According to HSE06 + spin-orbit coupling, In0.3125Al0.6875N/Al0.25Ga0.75N on GaN(10−10) has an electron barrier from the first layer into the second of 0.427 eV and a calculated second layer's gap of 3.620 eV. At the r²SCAN+rVV10 level, Pbca HfO2(011) on Fm-3m Ag(111) (remark: this method missed its lab check) shows a static permittivity of the film's bulk crystal along the normal of 19.6 and an electronic permittivity of the film's bulk crystal along the normal of 4.79. At the r²SCAN+rVV10 with HSE06 band edges level, the olivine-structured BeAl2O4(100)/Rh(111) interface shows an electron barrier of 5.50 eV. According to r²SCAN+rVV10 with HSE06 band edges, CoSi2(111) on top of CoF2(100) (remark: this method failed a lab check: a barrier's change between two metals on one substrate) has an electron barrier of 2.21 eV and a hole barrier of 2.76 eV. At the r²SCAN+rVV10 level, the rock salt-structured VN(001)/TiN(001) interface shows a work of separation of 1.34 J/m², a work of adhesion (at most twice the metal's surface energy) of 1.34 J/m², a contact angle of 105 degrees and a spacing of 2.54 Å. According to r²SCAN+rVV10 with HSE06 band edges, arsenene on SnSb2Te4 has an electron barrier from the lower sheet into the upper of 0.859 eV. At the DFT (r2SCAN) level, a HfRh contact on AlGaSb2(001) shows an interface energy of 0.19 J/m². At the r²SCAN+rVV10 level, a CuGaSe2(101)/ZnSiAs2(101) junction, lattice match 2 shows a work of separation of 0.81 J/m², a shortest distance across of 2.39 Å and an interface dipole of -0.16 eV. At the r²SCAN+rVV10 level, Cu(001) on La2SiO5(−101) (X1 oxyorthosilicate structure) shows a spacing of 1.83 Å. At the hybrid DFT (HSE06) level, As substituting for Ge or Si at the PtSi(110)/Si0.5Ge0.5(111) interface (1.25×10¹⁴ per cm²) (remark: a nearly equal site gives another shift; a lone dopant may differ; an idealized interface; the same calculation in r2SCAN failed its lab check) shows an energy relative to the main interface site (in place of Ge, in the interior of Si0.5Ge0.5) of 0.93 eV, an energy relative to the main interface site (in place of Ge, in the third atomic layer of Si0.5Ge0.5) of 0.29 eV, an energy relative to the main interface site (in place of Ge, in the first atomic layer of Si0.5Ge0.5) of -0.02 eV, an energy relative to the main interface site (in place of Si, in the first atomic layer of PtSi) of 0.00 eV and an energy relative to the main interface site (in place of Si, in the interior of PtSi) of 1.75 eV. According to r²SCAN+rVV10 with HSE06 band edges, 1L-TiS3 contacted by Al(111) (remark: the sheet didn't stay whole; this method failed a lab check: a barrier's change between two contacts, against spectra) has an electron barrier of 0.167 eV and a hole barrier of 0.948 eV. According to r²SCAN+rVV10 with HSE06 band edges, F-43m AlAs(110) on P42/mnm ZnF2(100) has a valence offset (film less substrate) of 4.86 eV and a conduction offset (film less substrate) of 0.69 eV. According to r²SCAN+rVV10, the Sc-terminated aluminium diboride-structured ScB2(11−21)/Cu(001) interface has a work of separation of 3.14 J/m², a work of adhesion (at most twice the metal's surface energy) of 3.14 J/m², a contact angle of 56 degrees and a spacing of 1.29 Å. At the hybrid DFT (HSE06) level, F-43m CdSe(110) on I-42d CuInTe2(110) shows a valence offset (film less substrate) of -1.16 eV. At the r²SCAN+rVV10 level, P3121 GeO2(10-10) on Fd-3m ZnCr2O4(111) shows a work of separation of 1.50 J/m², a shortest distance across of 1.80 Å and an interface dipole of -0.86 eV. At the r²SCAN+rVV10 level, a Ni(100)/CaMnO3(010) junction shows a shortest distance across of 1.87 Å and an interface dipole of -1.06 eV. According to r²SCAN+rVV10, I4/mmm ZrH2(101) on Fm-3m CsF(100) has a shortest distance across of 2.22 Å and an interface dipole of 3.63 eV. At the hybrid DFT (HSE06) level, C49-TiSi2(010)//Si0.5Ge0.5(001) interface, In on Ge/Si site (1.62×10¹⁴ per cm²) (remark: a nearly equal site gives another shift; an idealized interface; the same calculation in r2SCAN failed its lab check) shows an energy relative to the main interface site (in place of Si, in the interior of Si0.5Ge0.5) of 1.09 eV, an energy relative to the main interface site (in place of Si, in the third atomic layer of Si0.5Ge0.5) of 0.60 eV, an energy relative to the main interface site (in place of Si, in the first atomic layer of Si0.5Ge0.5) of 0.02 eV, an energy relative to the main interface site (in place of Ge, in the first atomic layer of Si0.5Ge0.5) of 0.00 eV and an energy relative to the main interface site (in place of Si, in the interior of C49-TiSi2) of 1.38 eV. At the r²SCAN+rVV10 level, the ZnSiAs2(110)/Si(110) heterojunction (remark: not checked against measurements) shows a valence offset (film less substrate) of -0.14 eV and a conduction offset (film less substrate) of 0.44 eV. According to r²SCAN+rVV10, a WB(001)/Rh(100) junction has a work of separation of 5.22 J/m², a shortest distance across of 2.01 Å and a contact potential of -0.50 eV. At the DFT (r2SCAN) level, Mg in place of Ga or In at the interface of In0.25Ga0.75As on GaAs(001) (1.56×10¹⁴ per cm²) shows an energy relative to the main interface site (in place of Ga, in the interior of In0.25Ga0.75As) of -0.06 eV. According to HSE06 + spin-orbit coupling, Ge/Si1−xGex (x = 0.59375), strained to Si0.25Ge0.75 (001) has an electron barrier from the first layer into the second of -0.201 eV, a hole barrier from the first layer into the second of 0.356 eV, a calculated first layer's gap of 0.704 eV and a calculated second layer's gap of 0.860 eV. At the r²SCAN+rVV10 with HSE06 band edges level, P312 SrGeTeO6(0001) on P63/mmc BaAgSb(10-10) shows a valence offset (film less substrate) of -4.29 eV and a conduction offset (film less substrate) of 0.60 eV. At the DFT (r2SCAN) level, crystalline V3W on amorphous ZrO2 with 7 O/nm² between them (remark: a learned potential made the glass) shows a work function of the parted electrode of 5.112 eV and a unrelaxed work of separation of 2.615 J/m².